DFT results

PBE0-D3(BJ)//ωB97X-D3(BJ) run on gaseous S2F10, name: disulfur decafluoride finished: vertical ionisation energy (VIE) = 13.03 eV, IE_ad = 11.03 eV
ωB97M-V//ωB97X-D3(BJ) run on gaseous GaF3(CO), name: carbonyltrifluorogallium (remark: not checked against measurements; unsure, as CCSD(T) disagrees) finished: vertical ionisation energy (VIE) = 14.12 eV
B2GP-PLYP-D3(BJ)//ωB97X-D3(BJ) run on gaseous WO2(OH), name: hydroxodioxotungsten (remark: not checked against measurements) finished: vertical ionisation energy (VIE) = 9.50 eV, IE_ad = 8.91 eV, vertical first electron affinity = 1.90 eV, adiabatic electron affinity (AEA) = 2.11 eV, vertical detachment energy of the anion = 2.23 eV
ωB97M-V//ωB97X-D3(BJ) run on gaseous Mo(iPrCp)H2, name: dihydrido(isopropylcyclopentadienyl)molybdenum (remark: not checked against measurements) finished: vertical ionisation energy (VIE) = 7.57 eV, adiabatic ionisation potential (AIP) for forming the rearranged cation = 6.33 eV, vertical first electron affinity = 0.72 eV
B2GP-PLYP-D3(BJ)//ωB97X-D3(BJ) run on gaseous MoCp(OMe), name: (cyclopentadienyl)(methoxo)molybdenum (remark: not checked against measurements) finished: vertical ionisation energy (VIE) = 6.14 eV, IE_ad = 5.94 eV
ωB97M-V//ωB97X-D3(BJ) run on gaseous LiMe, name: methyllithium (remark: not checked against measurements) finished: vertical ionisation energy (VIE) = 7.60 eV, IE_ad = 6.89 eV, vertical first electron affinity = 0.13 eV
CCSD(T)//ωB97X-D3(BJ) run on gaseous ZnCl2(PH3), name: dichloro(phosphine)zinc (remark: not checked against measurements) finished: vertical ionisation energy (VIE) = 10.56 eV, adiabatic electron affinity for forming the anion as weakly bound fragments = 0.81 eV, vertical detachment energy of the anion (weakly bound fragments) = 2.51 eV
r2SCAN-D4//ωB97X-D3(BJ) run on gaseous As(NMe2), name: (dimethylamido)arsenic (remark: not checked against measurements; a ground state's spin is unsure) finished: vertical ionisation energy (VIE) = 7.03 eV, IE_ad = 6.87 eV, vertical first electron affinity = 0.71 eV, adiabatic electron affinity (AEA) = 0.81 eV
CCSD(T)//ωB97X-D3(BJ) run on gaseous StBu, name: tert-butanethiyl radical (remark: not checked against measurements) finished: vertical ionisation energy (VIE) = 8.83 eV, adiabatic ionisation potential (AIP) for forming the rearranged cation = 6.46 eV, vertical first electron affinity = 1.98 eV, vertical detachment energy of the anion = 2.10 eV
PBE0-D3(BJ)//ωB97X-D3(BJ) run on gaseous GaMe2(PH3), name: dimethyl(phosphine)gallium (remark: not checked against measurements) finished: vertical ionisation energy (VIE) = 6.10 eV, IE_ad = 5.23 eV, vertical first electron affinity = 0.25 eV, adiabatic electron affinity (AEA) = 0.70 eV, vertical detachment energy of the anion = 1.19 eV
B2GP-PLYP-D3(BJ)//ωB97X-D3(BJ) run on gaseous AsI, name: arsenic monoiodide (remark: not checked against measurements) finished: vertical ionisation energy (VIE) = 8.37 eV, IE_ad = 8.35 eV, adiabatic electron affinity (AEA) = 1.43 eV
ωB97M-V//ωB97X-D3(BJ) run on gaseous InMePh, name: methyl(phenyl)indium (remark: not checked against measurements) finished: vertical ionisation energy (VIE) = 6.86 eV, IE_ad = 5.77 eV, vertical first electron affinity = 1.07 eV, adiabatic electron affinity (AEA) = 1.55 eV, vertical detachment energy of the anion = 1.85 eV
ωB97M-V//ωB97X-D3(BJ) run on gaseous SiHCl2Br, name: bromodichlorosilane finished: vertical ionisation energy (VIE) = 11.18 eV, IE_ad = 10.72 eV
r2SCAN-D4//ωB97X-D3(BJ) run on gaseous GaH2(NMe2), name: (dimethylamido)dihydridogallium (remark: this method's mean absolute error is over its lab check's limit) finished: vertical ionisation energy (VIE) = 8.15 eV
PBE0-D3(BJ)//ωB97X-D3(BJ) run on gaseous GeCl(NH2)2, name: diamidochlorogermanium (remark: not checked against measurements) finished: vertical ionisation energy (VIE) = 8.32 eV, IE_ad = 6.87 eV, vertical first electron affinity = 1.39 eV, adiabatic electron affinity (AEA) = 2.31 eV, vertical detachment energy of the anion = 3.33 eV
r2SCAN-D4//ωB97X-D3(BJ) run on gaseous SiEtCl3, name: trichloro(ethyl)silane (remark: not checked against measurements) finished: vertical ionisation energy (VIE) = 10.53 eV, IE_ad = 9.80 eV, vertical detachment energy of the anion = 2.53 eV
B2GP-PLYP-D3(BJ)//ωB97X-D3(BJ) run on gaseous H3PO3, name: phosphonic acid finished: vertical ionisation energy (VIE) = 11.60 eV
CCSD(T)//ωB97X-D3(BJ) run on gaseous BMe2Br, name: bromodimethylborane finished: vertical ionisation energy (VIE) = 10.31 eV, IE_ad = 10.17 eV
CCSD(T)//ωB97X-D3(BJ) run on gaseous TaCl3, name: tantalum trichloride (remark: not checked against measurements; a ground state's spin is unsure) finished: vertical ionisation energy (VIE) = 7.68 eV, IE_ad = 7.59 eV, adiabatic electron affinity (AEA) = 1.30 eV, vertical detachment energy of the anion = 1.75 eV
PBE0-D3(BJ)//ωB97X-D3(BJ) run on gaseous ZrOCl2, name: dichlorooxozirconium (remark: not checked against measurements) finished: vertical ionisation energy (VIE) = 11.04 eV, IE_ad = 10.43 eV, vertical first electron affinity = 1.91 eV, adiabatic electron affinity (AEA) = 2.05 eV, vertical detachment energy of the anion = 2.20 eV
PBE0-D3(BJ)//ωB97X-D3(BJ) run on gaseous TiCpF2, name: (cyclopentadienyl)difluorotitanium (remark: not checked against measurements) finished: vertical ionisation energy (VIE) = 7.87 eV, IE_ad = 7.72 eV, vertical first electron affinity = 0.21 eV
ωB97M-V//ωB97X-D3(BJ) run on gaseous BCl2(AsH3), name: (arsine)dichloroboron (remark: not checked against measurements) finished: vertical ionisation energy (VIE) = 6.44 eV, IE_ad = 5.88 eV, vertical first electron affinity = 0.21 eV, adiabatic electron affinity (AEA) = 1.27 eV, vertical detachment energy of the anion = 2.20 eV
B2GP-PLYP-D3(BJ)//ωB97X-D3(BJ) run on gaseous SiF3, name: silicon trifluoride (remark: not checked against measurements) finished: vertical ionisation energy (VIE) = 10.69 eV, vertical first electron affinity = 1.56 eV, vertical detachment energy of the anion = 3.11 eV
B2GP-PLYP-D3(BJ)//ωB97X-D3(BJ) run on gaseous BH2I, name: iodoborane finished: vertical ionisation energy (VIE) = 9.84 eV, IE_ad = 9.77 eV